[ωB97M-V//ωB97X-D3(BJ)] gas-phase fragmentation of the GaOI⁻ anion to O⁻ and neutral GaI (remark: not checked against measurements; unsure, as CCSD(T) disagrees): fragmentation energy at 0 K = 3.53 eV
[ωB97M-V//ωB97X-D3(BJ)] breakup of the gaseous Ir(C2H4)⁺ ion into a singly charged iridium cation and neutral C2H4 (remark: not checked against measurements; a ground state's spin is unsure): fragmentation energy at 0 K = 3.32 eV
[ωB97M-V//ωB97X-D3(BJ)] gas-phase dissociation HfCp2F⁻ → HfCp2⁻ + F (remark: not checked against measurements): fragmentation energy at 0 K = 6.91 eV
[ωB97M-V//ωB97X-D3(BJ)] gas-phase dissociation GeCl4(NH3)⁺ (in loosely held pieces) → GeCl4⁺ + NH3 (remark: not checked against measurements; DFT may falsely share the charge between the ion's pieces): fragmentation energy at 0 K = 1.94 eV
[ωB97M-V//ωB97X-D3(BJ)] gas-phase reaction SiH3(NCO)⁻ → SiH2(NCO)⁻ + H (remark: not checked against measurements; the ion is at best metastable): fragmentation energy at 0 K = 1.59 eV
[ωB97M-V//ωB97X-D3(BJ)] removal of one neutral NH2 fragment from the free ZnCl(NH2)⁻ ion to leave ZnCl⁻ (remark: not checked against measurements): fragmentation energy at 0 K = 1.76 eV
[ωB97M-V//ωB97X-D3(BJ)] gas-phase fragmentation of the ReCl4⁻ anion to Cl⁻ and neutral ReCl3 (remark: not checked against measurements): fragmentation energy at 0 K = 3.27 eV
[ωB97M-V//ωB97X-D3(BJ)] gas-phase dissociation SnCl3(OPh)⁺ → SnCl2(OPh) + Cl⁺ (remark: not checked against measurements): fragmentation energy at 0 K = 8.16 eV
[ωB97M-V//ωB97X-D3(BJ)] gas-phase reaction SO2Br⁻ → SOBr⁻ + O (remark: not checked against measurements; a ground state's spin is unsure): fragmentation energy at 0 K = 5.85 eV
[ωB97M-V//ωB97X-D3(BJ)] gas-phase dissociation CrO2HEt⁻ (rearranged) → CrO2H⁻ + C2H5 (remark: not checked against measurements; unsure, as CCSD(T) disagrees; the double hybrid and the other functionals disagree): fragmentation energy at 0 K = 1.85 eV
[ωB97M-V//ωB97X-D3(BJ)] the gas-phase dissociation WOCl⁻ → WO⁻ + Cl (remark: not checked against measurements; a ground state's spin is unsure): fragmentation energy at 0 K = 5.41 eV
[ωB97M-V//ωB97X-D3(BJ)] fragmentation of gas-phase HfCl3(NCO)⁺ to NCO⁺ and neutral HfCl3 (remark: not checked against measurements): fragmentation energy at 0 K = 6.02 eV
[ωB97M-V//ωB97X-D3(BJ)] gas-phase dissociation SiI(OMe)2⁻ → Si(OMe)2 + I⁻ (remark: not checked against measurements): fragmentation energy at 0 K = 0.68 eV
[ωB97M-V//ωB97X-D3(BJ)] fragmentation of gas-phase CoCl(CO)3⁺ to CO⁺ and neutral CoCl(CO)2 (remark: not checked against measurements; a ground state's spin is unsure): fragmentation energy at 0 K = 6.80 eV
[ωB97M-V//ωB97X-D3(BJ)] gas-phase dissociation Hacnac⁺ → CH3C(O)CHC(CH3)NH⁺ (rearranged) + CH3, parent molecule: 4-methylamino-3-penten-2-one (remark: not checked against measurements): fragmentation energy at 0 K = 3.31 eV
[ωB97M-V//ωB97X-D3(BJ)] AsHBr2⁺ → H⁺ + AsBr2 in the gas phase (remark: not checked against measurements): fragmentation energy at 0 K = 6.52 eV
[ωB97M-V//ωB97X-D3(BJ)] gas-phase dissociation Nb(NtBu)Br3⁻ → NbBr3 + NtBu⁻ (remark: not checked against measurements; the double hybrid and the other functionals disagree): fragmentation energy at 0 K = 7.21 eV
[ωB97M-V//ωB97X-D3(BJ)] gas-phase elimination of atomic oxygen from VO2Cl⁺ yielding VOCl⁺ (remark: not checked against measurements; unsure, as CCSD(T) disagrees; the double hybrid and the other functionals disagree): fragmentation energy at 0 K = 2.65 eV
[ωB97M-V//ωB97X-D3(BJ)] gas-phase dissociation HfF(NMe2)2⁻ → Hf(NMe2)2 + F⁻ (remark: not checked against measurements): fragmentation energy at 0 K = 3.68 eV
[ωB97M-V//ωB97X-D3(BJ)] gas-phase dissociation Ru(allyl)2(CO)⁻ → Ru(allyl)(CO)⁻ + allyl (remark: not checked against measurements; a ground state's spin is unsure): fragmentation energy at 0 K = 2.75 eV
[ωB97M-V//ωB97X-D3(BJ)] gas-phase dissociation Sn(vinyl)⁻ → Sn⁻ + C2H3 (remark: not checked against measurements): fragmentation energy at 0 K = 2.53 eV
[ωB97M-V//ωB97X-D3(BJ)] the gas-phase dissociation PO(OH)⁻ → P(OH)⁻ + O (remark: not checked against measurements): fragmentation energy at 0 K = 6.84 eV
[ωB97M-V//ωB97X-D3(BJ)] gas-phase dissociation Mo(allyl)3⁺ → Mo(allyl)2⁺ + allyl (remark: not checked against measurements; a ground state's spin is unsure): fragmentation energy at 0 K = 2.48 eV
[ωB97M-V//ωB97X-D3(BJ)] Mo(O)H2⁺ → O⁺ + MoH2 in the gas phase (remark: not checked against measurements): fragmentation energy at 0 K = 11.80 eV
[ωB97M-V//ωB97X-D3(BJ)] the gas-phase dissociation CFClI⁺ → CFI + Cl⁺ (remark: not checked against measurements): fragmentation energy at 0 K = 7.86 eV
[ωB97M-V//ωB97X-D3(BJ)] gas-phase reaction RuOI⁻ → RuI⁻ + O (remark: not checked against measurements): fragmentation energy at 0 K = 5.59 eV
[ωB97M-V//ωB97X-D3(BJ)] gas-phase dissociation Pt(cod)⁺ → Pt⁺ + cod, cod: 1,5-cyclooctadiene (remark: not checked against measurements; far from the other functionals; includes a large, rough spin-orbit shift): fragmentation energy at 0 K = 5.04 eV
[ωB97M-V//ωB97X-D3(BJ)] gas-phase dissociation SnCpCl3⁺ → SnCl3 + Cp⁺ (remark: not checked against measurements): fragmentation energy at 0 K = 2.00 eV
[ωB97M-V//ωB97X-D3(BJ)] the gas-phase dissociation RuO3F⁺ → RuO3 + F⁺ (remark: not checked against measurements; unsure, as CCSD(T) disagrees; the double hybrid and the other functionals disagree): fragmentation energy at 0 K = 9.66 eV
[ωB97M-V//ωB97X-D3(BJ)] gas-phase dissociation MoCl2(NCMe)⁻ → MoCl(NCMe)⁻ + Cl, NCMe: acetonitrile (remark: not checked against measurements; a ground state's spin is unsure; spin-contaminated): fragmentation energy at 0 K = 5.30 eV
[ωB97M-V//ωB97X-D3(BJ)] gas-phase reaction CrOCl3⁻ → CrOCl2⁻ + Cl (remark: not checked against measurements; unsure, as CCSD(T) disagrees): fragmentation energy at 0 K = 3.54 eV
[ωB97M-V//ωB97X-D3(BJ)] gas-phase reaction VO2Br⁻ → VOBr⁻ + O (remark: not checked against measurements; unsure, as CCSD(T) disagrees): fragmentation energy at 0 K = 6.41 eV